Simulation summary

Task: estimate the harmonic transition-state theory on optB88-vdW//rev-vdW-DF2 result for the reaction cyclo[CCCH(O)CCHCH]* → CCHCHCCCHO* on Mo(111) (remark: the same calculation in rev-vdW-DF2 missed its lab check on barriers).
Answer: log10 of the forward rate constant in s⁻¹ (200 °C) 10.2, log10 of the forward rate constant in s⁻¹ (300 °C) 10.7, log10 of the forward rate constant in s⁻¹ (400 °C) 11.1 and log10 of the backward rate constant in s⁻¹ (300 °C) -0.5

Task: estimate the harmonic transition-state theory on optB88-vdW//rev-vdW-DF2 result for the decomposition of surface-bound CCHCHO to surface-bound CCHCO and hydrogen adatom on Ir(111) (remark: the same calculation in rev-vdW-DF2 missed its lab check on barriers).
Answer: log10 of the forward rate constant in s⁻¹ (200 °C) 7.1, log10 of the forward rate constant in s⁻¹ (300 °C) 8.3, log10 of the forward rate constant in s⁻¹ (400 °C) 9.1 and log10 of the backward rate constant in s⁻¹ (300 °C, per site at unit coverages) 6.3

Q: What does harmonic transition-state theory on r2SCAN+rVV10//rev-vdW-DF2 give for the reaction Ru(Me-amd)2* + H* → Ru(Me-amd)* + HMe-amd* on Ru(0001) (HMe-amd: N,N'-dimethylacetamidine, Me-amd: N,N'-dimethylacetamidinate) (remark: the same calculation in rev-vdW-DF2 missed its lab check on barriers; the path may rise further; a much lower path may exist; only an estimate, as no saddle converged)?
A: The log10 of the forward rate constant in s⁻¹ (200 °C, per site at unit coverages) is -0.8, the log10 of the forward rate constant in s⁻¹ (300 °C, per site at unit coverages) is 1.9, the log10 of the forward rate constant in s⁻¹ (400 °C, per site at unit coverages) is 3.8 and the log10 of the backward rate constant in s⁻¹ (300 °C, per site at unit coverages) is 5.9.

Q: What does harmonic transition-state theory on r2SCAN+rVV10//rev-vdW-DF2 give for dissociation of adsorbed CH3NH2 into CH2NH2* and H* on Si-terminated CoSi2(111) (remark: the same calculation in rev-vdW-DF2 missed its lab check on barriers)?
A: The log10 of the forward rate constant in s⁻¹ (200 °C) is -1.3, the log10 of the forward rate constant in s⁻¹ (300 °C) is 1.0, the log10 of the forward rate constant in s⁻¹ (400 °C) is 2.6, the log10 of the backward rate constant in s⁻¹ (300 °C, per site at unit coverages) is 4.5 and the log10 of the reaction probability per collision from the gas (300 °C) is -4.2.

Q: What does harmonic transition-state theory on rev-vdW-DF2 give for the reaction Mo((CH3)3CNH)N* + H* → MoN* + (CH3)3CNH2* on Mo/N-terminated β-Mo2N(001) (remark: this method missed its lab check on barriers; the saddle is only one stage's, and another may be higher; DFT didn't follow the whole path)?
A: The log10 of the forward rate constant in s⁻¹ (200 °C, per site at unit coverages) is -7.9, the log10 of the forward rate constant in s⁻¹ (300 °C, per site at unit coverages) is -4.2, the log10 of the forward rate constant in s⁻¹ (400 °C, per site at unit coverages) is -1.6 and the log10 of the backward rate constant in s⁻¹ (300 °C, per site at unit coverages) is 4.7.

Task: estimate the harmonic transition-state theory on r2SCAN+rVV10//rev-vdW-DF2 result for the elementary step cyclo[CH2CH2CH2CH2CH]* → cyclo[CH2CH2CH2CHCH]* + H* on the Al/Ni-terminated NiAl(110) surface (remark: the same calculation in rev-vdW-DF2 missed its lab check on barriers).
Answer: log10 of the forward rate constant in s⁻¹ (200 °C) 8.5, log10 of the forward rate constant in s⁻¹ (300 °C) 9.3, log10 of the forward rate constant in s⁻¹ (400 °C) 9.8 and log10 of the backward rate constant in s⁻¹ (300 °C, per site at unit coverages) 5.6

Q: What does harmonic transition-state theory on r2SCAN+rVV10//rev-vdW-DF2 give for the reaction CH2NH* → CH2* + NH* on Si/Ti-terminated C54-TiSi2(131) (axes a < b < c) (remark: the same calculation in rev-vdW-DF2 missed its lab check on barriers)?
A: The log10 of the forward rate constant in s⁻¹ (200 °C) is 2.1, the log10 of the forward rate constant in s⁻¹ (300 °C) is 4.2, the log10 of the forward rate constant in s⁻¹ (400 °C) is 5.7, the log10 of the backward rate constant in s⁻¹ (300 °C, per site at unit coverages) is -7.6 and the log10 of the reaction probability per collision from the gas (300 °C) is 0.0.

Q: What does harmonic transition-state theory on r2SCAN+rVV10//rev-vdW-DF2 give for the dissociation step *CH3NCH → *CH3N + *CH on the (110) facet of CoAl terminated by both Al and Co (remark: the same calculation in rev-vdW-DF2 missed its lab check on barriers; the slab's lower magnetic state isn't used)?
A: The log10 of the forward rate constant in s⁻¹ (200 °C) is 2.0, the log10 of the forward rate constant in s⁻¹ (300 °C) is 4.0, the log10 of the forward rate constant in s⁻¹ (400 °C) is 5.4 and the log10 of the backward rate constant in s⁻¹ (300 °C, per site at unit coverages) is 1.4.